DFT results

Calculations on the band of the wag of BH2 bonded to B and N (mixed with the twist of BH2 bonded to B and N; the higher in wavenumber of 2 such; one mode per cell) at the reacting site after the step N-H* + B2H6 → N-B2H5* + H2 on (0001)-oriented β-Si3N4 with 6.0 NH2 and 6.0 NH surface species per nm² (1.5 nm² cell) with DFT-PBEsol (remark: not checked against measurements; the product may have lower forms) yield an IR intensity per cell from the dynamic dipole normal to the surface of 31 km/mol.
Calculations on the band of the bend of OH bonded to Al (mixed with the symmetric Al-O stretch of OH bonded to Al; skeletal bend at Al bonded to four O; the higher in wavenumber of 2 such; one mode per cell) at the reacting site before the step Al-O-H* + HfCl4 → Al-O-HfCl3* + HCl (earlier: AlMe3 monomer binds at O-H and loses Me as CH4, then H2O replaces the grafted group's Me with OH, releasing CH4 (twice)) on α-cristobalite SiO2(101) with 4.9 single silanols per nm² (1.6 nm² cell) with DFT-PBEsol (remark: not checked against measurements; less sure, as it couples to atoms that were held) yield an IR intensity per cell from the dynamic dipole normal to the surface of 3.6 km/mol.
Calculations on the band of the O-H stretch of weakly hydrogen-bonded OH bonded to two La (one mode per cell) at the reacting site before the step O-H* + HfCl4 → O-HfCl3* + HCl on La2O3(0001) (hexagonal, hydroxylated, 10.0 OH/nm²) (1.2 nm² cell) with rev-vdW-DF2 (remark: not checked against measurements; one of several forms of this termination) yield an IR intensity per cell from the dynamic dipole normal to the surface of 0.0 km/mol.
Calculations on the band of the antisymmetric Ga-N stretch of N bonded to three Ga and Hf (mixed with the skeletal bend at Ga bonded to four N; the 3rd highest in wavenumber of 3 such; 3 modes per cell) at the reacting site after the step Hf(NMe2)4 → Hf(NMe2)3* + NMe2* on clean GaN(10-10) (1.0 nm² cell) with r2SCAN+rVV10 (remark: not checked against measurements; the product may have lower forms) yield an IR intensity per cell from the dynamic dipole normal to the surface of 5.2 km/mol.
Calculations on the band of the bend of OH bonded to Ga (the higher in wavenumber of 2 such; one mode per cell) at the reacting site before the step O-ZrCl3* + H2O → O-ZrCl2(OH)* + HCl (earlier: ZrCl4 binds at O-H and loses Cl as HCl) on InGaZnO4 (amorphous, surface OH: 6.9 nm⁻²) (1.2 nm² cell) with DFT-PBEsol (remark: not checked against measurements; one small patch, and a learned potential made the glass; other bonds also changed, which the equation doesn't show) yield an IR intensity per cell from the dynamic dipole normal to the surface of 9.6 km/mol.
Calculations on the band of the antisymmetric Al-O stretch of OH bonded to two Al (one mode per cell) at the reacting site after the step O-H* + O-HfCl3* → (O)2HfCl2* + HCl (earlier: HfCl4 binds at O-H and loses Cl as HCl) on hydroxylated (0001) surface of α-Al2O3 at a bridging OH coverage of 15.3 nm⁻² (1.4 nm² cell) with DFT-PBEsol (remark: not checked against measurements; the product may have lower forms; less sure, as it couples to atoms that were held) yield an IR intensity per cell from the dynamic dipole normal to the surface of 5.2 km/mol.
Calculations on the band of the wag of GeH2 bonded to Ge (one mode per cell) at the reacting site after the step Ge2H6(g) → Ge2H5* + H* (at neighbouring atoms of two dimers in one row (bare Si and bare Ge)) on bare Si(001) slab with the (2×1) reconstruction (2.4 nm² cell) with DFT-PBEsol (remark: not checked against measurements; the product may have lower forms) yield an IR intensity per cell from the dynamic dipole normal to the surface of 14 km/mol.
Calculations on the band of the symmetric Mo-O stretch of O bonded to Mo (one mode per cell) at the reacting site after the step O-H* + MoO2Cl2 → O-MoO2Cl* + HCl on AlN(10-10) with 1 ML OH atop surface Al and 1 ML H atop surface N (one per site) (0.9 nm² cell) with DFT-PBEsol (remark: not checked against measurements; the product may have lower forms; rough, from few k-points) yield a per-cell infrared absorption intensity summed over x and y in the surface plane of 150 km/mol.
Calculations on the band of the bend of OH bonded to two Hf (the 3rd highest in wavenumber of 6 such; one mode per cell) at the reacting site after the step O-H* + TaCl5 → O-TaCl4* + HCl on hydroxylated monoclinic HfO2(-111), with 2.3 terminal OH and 2.3 bridging OH per nm² (1.3 nm² cell) with rev-vdW-DF2 (remark: not checked against measurements; the product may have lower forms) yield an IR intensity per cell from the dynamic dipole normal to the surface of 12 km/mol.
Calculations on the band of the antisymmetric deformation of CH3 bonded to Si (2 modes per cell) at the reacting site after the step SiH3CH3(g) → SiH2CH3* + H* (at the two atoms of one dimer (bare Si and bare Si)) on clean Si0.5Ge0.5(001)-(2×1) surface (2.5 nm² cell) with r2SCAN+rVV10 (remark: not checked against measurements; the product may have lower forms) yield an IR intensity per cell from the dynamic dipole normal to the surface of 3.4 km/mol.
With DFT-PBEsol, we obtain for the band of the skeletal bend at C bonded to O, two Ru and W (mixed with the skeletal bend at Ru bonded to C, O and 9 Ru; the 3rd highest in wavenumber of 3 such; one mode per cell) at the reacting site after the step W(CO)6 → W(CO)5* + CO* on clean Ru(0001) surface (1.0 nm² cell) (remark: not checked against measurements; the product may have lower forms) an IR intensity per cell from the dynamic dipole normal to the surface of 1.9 km/mol.
Calculations on the band of the O-H stretch of hydrogen-bonded OH bonded to Si (the 3rd highest in wavenumber of 3 such; one mode per cell) at the reacting site after the step O-H* + Hf(NMe2)4 → O-Hf(NMe2)3* + HNMe2 on 4H-SiC(0001) passivated with one OH group per surface silicon (1.0 nm² cell) with r2SCAN+rVV10 (remark: not checked against measurements; an idealized termination; the product may have lower forms) yield an IR intensity per cell from the dynamic dipole normal to the surface of 640 km/mol.
With DFT-PBEsol, we obtain for the band of the Ga-H stretch of GaH bonded to three N (2 modes per cell) at the reacting site before the step H* + H* → H2(g) (at two neighbouring top atoms (Ga-H and Ga-H); with H on three top atoms in four) on H-covered Al0.25Ga0.75N(0001) (1.0 nm² cell) (remark: not checked against measurements) an IR intensity per cell from the dynamic dipole normal to the surface of 39 km/mol.
With r2SCAN+rVV10, we obtain for the band of the bend of OH bonded to Hf and Zn (the lower in wavenumber of 2 such; one mode per cell) at the reacting site after the step O-H* + HfCl4 → O-HfCl3* + HCl on (0001) facet of hexagonal wurtzite ZnO hydroxylated to 5.6 bridging OH sites per nm² (1.1 nm² cell) (remark: not checked against measurements; the slab has an unscreened polarization field; the product may have lower forms) an IR intensity per cell from the dynamic dipole normal to the surface of 0.6 km/mol.
Calculations on the band of the torsion of OH bonded to Ge (the higher in wavenumber of 2 such; one mode per cell) at the reacting site after the step O-H* + SiMe3(NMe2) → O-SiMe3* + HNMe2 on Ge(100)-(2×1) with 0.5 ML OH and 0.5 ML H (one of each on every dimer, OH all on one side of the row) (1.3 nm² cell) with rev-vdW-DF2 (remark: not checked against measurements; the product may have lower forms) yield an IR intensity per cell from the dynamic dipole normal to the surface of 1.1 km/mol.